DFT results

orthorhombic ScSbS3 [Pnma], temperature: 300 / Boltzmann equation in r²SCAN+rVV10 / mean lattice thermal conductivity at 300 K by the Boltzmann equation in r2SCAN 2.62 W/(m K) / lattice thermal conductivity in r2SCAN with dispersion forces at 300 K in the worst direction 1.10 W/(m K) / ratio of the best direction's lattice thermal conductivity to the worst's at 300 K by the Boltzmann equation in r2SCAN 4.78 / mean width of the phonons, as a share of their frequency, in r2SCAN with dispersion forces at 300 K 2.3 % / share of the lattice thermal conductivity that is tunnelling between modes at 300 K by the Boltzmann equation in r2SCAN 7.90 %
rhombohedral CdAlAsSe [R3m] / HSE06+D3 / energy of formation -0.60 eV per atom
PdAu2Ga3 [Pmc21] / r2SCAN / energy of formation -0.34 eV per atom
gamma-cupric molybdate [P-1] / r²SCAN+U / energy of formation -1.54 eV per atom
rhombohedral Sc2In2N [R-3m] / r2SCAN / net moment 0.00 μB per atom
Ga5P3Te3 [Cm], (010) surface / r2SCAN / ionization potential 5.39 eV
orthorhombic YMoO3 [Pnma] / HSE06 with spin-orbit coupling where it matters, at 300 K (remark: without spin-orbit coupling) / density-of-states mass of the electrons in HSE06 1.11 mₑ
tetragonal Cu2InAlS4 [I-4] / HSE06 / calculated least direct gap 2.07 eV
monoclinic Ca3AlN3 [P21/c] / r2SCAN (remark: without LO-TO splitting) / top optical phonon 705 cm⁻¹
orthorhombic TiMoN2 [Pmmn] / r2SCAN / free path beyond which half of the heat is carried at 300 K by the Boltzmann equation in r2SCAN 104.9 nm / share of the heat-carrying phonons' scattering that is by four-phonon collisions at 300 K by the Boltzmann equation in r2SCAN 2.0 %
tetragonal Ga2SnTe [I-42d] / r²SCANh / energy of formation -0.21 eV per atom
GeSb4S7 [P-3m1] / a learned potential, harmonic, on a structure that the potential relaxed and DFT didn't / lowest optical phonon at Γ (negative if imaginary) by a learned potential -31 cm⁻¹ / highest phonon at Γ without the LO shift by a learned potential 294 cm⁻¹ / lowest phonon among the waves that double the cell (negative if imaginary) by a learned potential -84 cm⁻¹ / most imaginary phonon (negative, or 0 if there is none) by a learned potential -84 cm⁻¹ / top of the phonon spectrum by a learned potential 294 cm⁻¹
Fe3Sn7 [Im-3m] / r2SCAN / density 7.90 g/cm³ / energy above competing phases 228 meV/atom / cohesive energy 3.45 eV/atom / states at Fermi level 0.62 per eV per atom
Cd2Ta2O7 [Fd-3m] / r2SCAN / lattice thermal conductivity along a at 300 K by the Boltzmann equation in r2SCAN 2.00 W/(m K) / lattice thermal conductivity along b at 300 K by the Boltzmann equation in r2SCAN 2.00 W/(m K) / lattice thermal conductivity along c at 300 K by the Boltzmann equation in r2SCAN 2.00 W/(m K) / free path beyond which half of the heat is carried at 300 K by the Boltzmann equation in r2SCAN 2.1 nm / mean lattice thermal conductivity with one isotope of each element at 300 K by the Boltzmann equation in r2SCAN 2.01 W/(m K) / share of the heat-carrying phonons' scattering that is by four-phonon collisions at 300 K by the Boltzmann equation in r2SCAN 31.0 %
orthorhombic bismuth manganese trioxide [Pnma] / r2SCAN / width of the hyperbolic range of photon energy 0.00 eV / chroma C* 8 / lightness L* 48.3 / redness a* -1 / yellowness b* -8 / least plasma energy over polarisations 2.58 eV
monoclinic Lu2WO6 [P2/c] / AMSET without the carriers' screening of phonons (r²SCAN's bands fitted to HSE06's, with spin-orbit coupling) / mobility of electrons at 900 K by AMSET 0.0 cm²/(V s) / peak power factor with electrons at 900 K by AMSET 0.7 μW/(cm K²) / Seebeck coefficient with 10¹⁹ electrons per cm³ at 900 K by AMSET -589 μV/K / peak figure of merit with electrons at 900 K for an assumed lattice 0.06 / mobility of electrons at 900 K by AMSET along the second-best axis 0.0 cm²/(V s) / rate at which polar phonons scatter electrons in the pure crystal at 900 K 1015.3 per ps
monoclinic NaSbI4 [C2/m] / r²SCAN+rVV10 / energy of formation -0.71 eV per atom
trigonal In2Sb2Te5 [P-3m1] / r²SCAN+rVV10 / density 6.50 g/cm³ / energy above competing phases 74 meV/atom / cohesive energy 2.78 eV/atom / states at Fermi level 0.53 per eV per atom
rhombohedral Li4Sn [R-3m], (0001) facet / r2SCAN / work function 2.33 eV
K3V3O8 [P-3m1], (0001) surface / r2SCAN / ionization potential 4.06 eV
CdMnAl4Se8 [P-4] / r²SCAN+rVV10 / bulk modulus 41 GPa
rhombohedral molybdenum(III) fluoride [R-3c] / r2SCAN / calculated band gap 2.57 eV
AlTi4Se8 [F-43m] / r2SCAN / energy of formation -1.29 eV per atom
hexagonal Y2CTe [P63/mmc] / r2SCAN (remark: without scattering by electrons; metallic, and in good metals electrons carry most of the heat; the lattice part leaves out scattering by electrons, so may be too high) / lattice thermal conductivity along a at 300 K by the Boltzmann equation in r2SCAN 5.31 W/(m K) / lattice thermal conductivity along b at 300 K by the Boltzmann equation in r2SCAN 5.31 W/(m K) / lattice thermal conductivity along c at 300 K by the Boltzmann equation in r2SCAN 6.04 W/(m K) / mean lattice thermal conductivity with one isotope of each element at 300 K by the Boltzmann equation in r2SCAN 5.66 W/(m K) / lattice thermal conductivity in its best direction at 300 K by the Boltzmann equation in r2SCAN 6.04 W/(m K)
orthorhombic NaTlS2 [Pna21] / r²SCAN+rVV10 / volume 27.7 Å³ per atom
orthorhombic Ca2La [Cmcm] / r2SCAN / net moment 0.30 μB per atom
orthorhombic ZrGa2 [Cmmm] / r2SCAN / phonon-limited resistivity at 300 K along the best direction in r2SCAN 17.16 μΩ cm
orthorhombic Mg3ReN4 [Pmn21] / r2SCAN / largest atomic moment 0.37 μB / magnetisation 0.11 T / lead of parallel spins over the best other order 8 meV per magnetic atom
cubic HfW7 [Im-3m], (321) facet / r2SCAN / surface energy 3.53 J/m²
orthorhombic CaPdGe2 [Cmcm], (100) facet / r2SCAN / work function 3.68 eV
2H-copper scandium oxide [P63/mmc] / r²SCANh / calculated band gap 3.36 eV [experiment: CuScO2 (phase not stated): band gap 3.5 eV]
tetragonal NdCd6 [I4/mmm] / r2SCAN / density 8.51 g/cm³ / energy above competing phases 63 meV/atom / states at Fermi level 0.41 per eV per atom